Simulation summary

r²SCAN ΔSCF on r²SCAN+rVV10 geometries gives a surface Ru atom (bonded to 9 Ru, and to Ti of the adsorbate; level with the adsorbate-free surface's top heavy atom) beside the adsorbed product of the step Ti(NMe2)4 → Ti(NMe2)3* + NMe2* on clean Ru(0001) (θ = 0.99 nm⁻²) (remark: its lab check passed, but had no case like this; the product may have lower forms) a Ru 3d5/2 core-level binding energy relative to EF (calibrated against one experimental peak) of 279.57 eV, a Ru 3d5/2 chemical shift referenced to the substrate's own Ru 3d5/2 line of -0.42 eV, a Ru 3d5/2 core-level shift excluding final-state screening, relative to the same line of the substrate of -0.44 eV and a Ru 3d5/2 XPS shift due to final-state effects, measured from the substrate's own peak of 0.02 eV.
RPBE ΔSCF on r²SCAN+rVV10 geometries gives a surface Ru atom (bonded to H, 6 Al and 4 Ru, and to C of the adsorbate; 0.1 Å above the adsorbate-free surface's top heavy atom; one of 2 alike) beside reacted InMe3 (split into CH3In (on Al and Ru) and 2 × CH3 (on Al and Ru)) on RuAl(110) (clean surface) (θ = 1.00 nm⁻²) (remark: its lab check passed, but had no case like this; its calibration, in a metal, may not carry over; other products may be lower) a Ru 3d5/2 core-level binding energy relative to EF (calibrated against one experimental peak) of 278.81 eV.